a C dangling bond with three Si neighbors and an added H atom near the 4H-SiC(11-20)/SiO2 interface (0.9 Å into the 4H-SiC from interface 2) was studied in HISS (remark: one site in one model; shallow levels aren't counted; a lower structure may be missing), where its stable charge state across the 4H-SiC band gap equals 0.00 e.
Within optB88-vdW//rev-vdW-DF2, loss of one N atom from adsorbed CH3N to the surface, forming CH3* and N*, on Al-terminated Al3Ta(110) (remark: the same calculation in rev-vdW-DF2 missed its lab check) is found to have an E_a from the adsorbed reactant of 2.03 eV.
Within ωB97M-V//ωB97X-D3(BJ), the gas-phase dissociation MnO(OH)2⁺ → Mn(OH)2 + O⁺ (remark: not checked against measurements; the double hybrid and the other functionals disagree; a ground state's spin is unsure; spin-contaminated) is found to have a D(0 K) of 6.67 eV.
gaseous NiMe2 (name: dimethylnickel) was studied in binary-encounter-Bethe (BEB) theory on Hartree-Fock orbitals with an ωB97M-V threshold (remark: not checked against measurements; its ionization threshold is unsure; Hartree-Fock's electronic state may differ from DFT's; a ground state's spin is unsure), where its total electron-impact ionization cross section at 70 eV equals 9.30 Å², its total electron-impact ionization cross section at 100 eV equals 9.12 Å², its total electron-impact ionization cross section at 200 eV equals 7.49 Å², its total electron-impact ionization cross section at 500 eV equals 4.64 Å² and its total electron-impact ionization cross section at 1000 eV equals 2.90 Å².
Within r2SCAN+rVV10, MeSO3H adsorbed on amorphous Al2O3 with 7.2 OH per nm² (coverage 0.90 per nm², intact) (remark: one small patch, and a learned potential made the glass; the surface is metastable, as it has a lower form; at best metastable, as a reacted form is lower in r2SCAN+rVV10) is found to have a length of the shortest adsorbate-to-surface O-Al bond of 1.93 Å, a H-bond distance (shortest), adsorbate O-H donor, H···O acceptor of 1.38 Å, a largest Δd(O-H) on adsorption of 0.117 Å, a largest Δd(S-O) on adsorption of -0.075 Å and a largest Δd(S-C) on adsorption of -0.013 Å.
the dissociation of an isolated TeF5 molecule into TeF4 and F⁻ upon capture of a free electron was studied in r2SCAN-D4//ωB97X-D3(BJ) (remark: not checked against measurements), where its thermochemical onset at 0 K equals -1.32 eV.
Within PBEsol + harmonic transition-state theory on rescaled r2SCAN geometries and vibrations, B migration by the interstitial mechanism in NiAl (Pm-3m) (remark: not checked against measurements; one hop wasn't confirmed by a DFT saddle, so a barrier may be higher; a lower path may have been missed; most of the impurity would be trapped at vacancies, so a measured diffusivity would be lower) is found to have a log10 of the diffusion coefficient in m²/s at 100 °C of -9.2, a log10 of the diffusion coefficient in m²/s at 400 °C of -8.3, a log10 of the diffusion coefficient in m²/s at 800 °C of -7.9, an Arrhenius activation energy E_a of diffusion at 400 °C of 0.14 eV and a log10 D_0 (D_0 in m²/s, T = 400 °C) of -7.3.
An O atom (bonded to H and C, and to Ir of the surface) of intact adsorbed CF3COOH on 0.25 ML O(fcc)/Ir(111)-(2×2) (coverage 0.98 per nm²) was studied in RPBE ΔSCF on r2SCAN+rVV10 geometries (remark: its lab check passed, but had no case like this; at best metastable, as a reacted form is lower; a bond of the surface opens), where its BE(O 1s) relative to the Fermi edge with single-line experimental calibration equals 531.47 eV.
the gas-phase dissociation GeH3(NHMe) → GeH2(NHMe) + H was studied in r2SCAN-D4//ωB97X-D3(BJ) (remark: not checked against measurements), where its bond dissociation energy (BDE) at 0 K equals 3.23 eV.
The B_Al defect in AlN (aluminum nitride) (charge +1, spin 1/2, about Cs symmetry, nucleus: Al with 4 N at 1.88 to 1.90 Å, 4.62 Å from the atom with the most spin, mean of 2 alike) was studied in r2SCAN on HSE06 geometries (remark: the isotropic part lacks core polarization), where its ²⁷Al Fermi contact coupling A_iso equals 4.33 MHz and its axial hyperfine coupling constant b of ²⁷Al with A∥ = a + 2b equals 1.23 MHz.
Within HSE06 (partly with r2SCAN force constants) + T-matrix and Boltzmann transport, the F_i defect in GaN (gallium nitride) (charge -1, no free-carrier scattering, averaged over directions) (remark: the same calculation in r2SCAN missed its lab check on dopants that give free carriers; the defect's scattering is probably a little low) is found to have a n_defect for a 10% reduction in κ_L at room temperature of 2.1e+19 cm^-3 and a n_defect for a 50% reduction in κ_L at room temperature of 2.9e+20 cm^-3.
the reaction Ru(dmbd)(CO)3* → Ru(CO)3* + dmbd* on Ru(0001) precovered with 3.8 NH per nm² (1.59 nm² cell, dmbd: 2,3-dimethylbutadiene) was studied in harmonic transition-state theory on rev-vdW-DF2 (remark: this method missed its lab check on clean surfaces' barriers; a lower path may have been missed; only an estimate, as no saddle converged; may be too fast, as any rise to the separated fragments isn't counted), where its log10 of the forward rate constant in s⁻¹ at 200 °C equals -5.7, its log10 of the forward rate constant in s⁻¹ at 300 °C equals -2.3, its log10 of the forward rate constant in s⁻¹ at 400 °C equals 0.0 and its log10(reaction probability per collision from the gas) at 300 °C, site blocking by the layer ignored equals 0.0.
Within ωB97M-V/C-PCM//B3LYP-D4, the aqueous cleavage of the Ge-Cl bond of Ge(OH)3-Cl by OH⁻ (3 further explicit waters, etchant at 1 mol/L, associative path) (remark: this method missed its lab check; the change with temperature is unreliable) is found to have a base-10 logarithm of the per-bond Eyring rate in s⁻¹ at 80 °C and an etchant concentration of 1 mol L⁻¹ of 7.9.
The reaction O-H* + HfI4 → O-HfI3* + HI on amorphous TiO2 surface bearing 4.1 OH groups per nm² (1.46 nm² cell) was studied in ωB97M-V//r2SCAN+rVV10 (remark: not checked against measurements; one patch of a glass that a learned potential made), where its final-state energy with products adsorbed, relative to reactants at infinite separation equals -1.97 eV, its ΔE_rxn (separated reactants → separated products) equals -1.43 eV and its desorption energy of the gaseous by-product equals 0.54 eV.
Within ωB97X-D3(BJ), gaseous Si(tBu)F3⁺ (doublet, cation of: (tert-butyl)trifluorosilane) is found to have a Si–C distance (center to ligand) of 2.053 Å, a Si–F distance (center to ligand) of 1.553 Å, a C-Si-F bond angle of 105 deg and an angle between two Si–F bonds of 113 deg.
the gas-phase dissociative electron attachment e⁻ + SnMe(OMe)2 → SnMe(OMe)⁻ + OCH3 was studied in r2SCAN-D4//ωB97X-D3(BJ) (remark: not checked against measurements), where its thermochemical onset at 0 K equals 1.04 eV.
The etch step (*CH2)(*O)2SiF + HCl(g) → (*CH2)(*O)SiClF + *OH (HCl breaking the Si-O back bond; CH2 in place of one of the site's O neighbours) on α-cristobalite SiO2(101) with 4.9 single silanols per nm² (1.63 nm² cell) was studied in HSE06-D3(BJ)//r2SCAN+rVV10 with a ωB97M-V cluster correction (remark: r2SCAN+rVV10 missed its lab check on barriers), where its E_a (from the adsorbed state) equals 1.55 eV, its transition-state energy relative to the separated reactants equals 1.18 eV and its reverse activation barrier equals 0.40 eV.
Within RPBE, F atom adsorbed on an otherwise clean β-Mo2N(001) slab (coverage 0.69 per nm²) (remark: the same calculation in r2SCAN+rVV10 missed its lab check; the surface is metastable, as it has a lower form; a bond of the surface opens) is found to have an adsorption energy (negative if bound) of -4.95 eV and an adsorption energy with respect to 1/2 F2(g) of -3.97 eV.
Within LDA, wz-Al0.67Sc0.33N with a cation-site Ga concentration of 50% (stress-free, one quasi-random Ga24Sc16Al8N48 cell) is found to have an ε_⊥^S (static, E ⊥ c) of 10.65 and an ε_33^S (static) of 13.42.
Within r2SCAN ΔSCF on r2SCAN+rVV10 geometries, an F atom (bonded to B, and to Ti of the surface; one of 2 alike) of intact adsorbed BF3 on bare TiN(100) (coverage 0.86 per nm²) (remark: not checked against measurements) is found to have a F 1s core-electron binding energy shift (ΔCEBE) relative to F bound to B in an isolated BF3 molecule once the adsorbate-free substrate's work function is added of -5.08 eV, a F 1s XPS shift due to initial-state effects, relative to B-bound F in BF3 vapor, after adding the work function of the surface without adsorbate of -1.84 eV and a final-state contribution to the F 1s core-level shift relative to F bonded to B in gas-phase BF3, with the work function of the adsorbate-free surface added of -3.24 eV.
An added P atom (bonded to 1 O at 1.66 Å and 2 Si at 2.27 to 2.29 Å; 0.5 Å into the Si from the Si/SiO2 interface at the channel's upper face) at a Si dangling bond (backed by two Si and one O) with P in place of the Si (charge 0; 0.5 Å into the Si from the Si/SiO2 interface at the channel's upper face) in a stack of HfO2/SiO2 on a (001)-oriented silicon substrate was studied in HSE06 (remark: one small model of the interface), where its phosphorus partial atomic charge (IAO scheme, ground state) equals 0.34 e.
Within rev-vdW-DF2, Cu(dmap)2 adsorbed on Al-terminated θ-CuAl2(001) precovered with 1.6 dmap per nm² (1.83 nm² cell, dmap: 1-dimethylamino-2-propoxide) (remark: the layer rearranges into a higher form than its reference, and a lower one may exist) is found to have a d(Cu_ads–Al_surf), shortest of 2.34 Å, a d(O_ads–Al_surf), shortest of 1.83 Å, a d(N_ads–Al_surf), shortest of 2.25 Å, a largest C-C bond length inside the adsorbate of 1.54 Å, a longest intra-adsorbate Cu-O bond length of 2.22 Å and a longest intra-adsorbate C-O bond length of 1.42 Å.
Within harmonic transition-state theory on rev-vdW-DF2, Ta(NH)* + HF* formation from Ta(HF)(NH)* on the (10-11) plane of ε-TaN with a terminating N layer (remark: this method missed its lab check on barriers; the barrier may be far too high, as the path may not begin at the reactant's lowest pose; only an estimate, as no saddle converged; a reactant or product has no intact minimum; further bonds break past the saddle) is found to have a log10 of the forward rate constant in s⁻¹ at 200 °C of 7.6, a log10 of the forward rate constant in s⁻¹ at 300 °C of 8.7 and a log10 of the forward rate constant in s⁻¹ at 400 °C of 9.4.
Within transition-state theory on HSE06-D3(BJ)//r2SCAN+rVV10, the reaction Mo(C6H6)2 → C12H11Mo* + H* (by C-H scission) on amorphous WO3 with 4.1 × 10¹⁴ OH/cm² (model of W native oxide) (1.46 nm² cell, gas at 10 Pa) (remark: r2SCAN+rVV10 missed its lab check on sticking probabilities; a higher saddle may lie on the way; a lower path may exist; an electron probably moves on adsorption; its electronic state is in doubt; may be too low, as electrons probably enter the slab's coarsely sampled conduction band; one patch of a glass that a learned potential made; the adsorbed molecule is an ion; the path was followed in a higher electronic state; with estimated vibrations) is found to have a lg(k/s⁻¹) for the reaction starting from the adsorbed state, 250 °C of -4.0.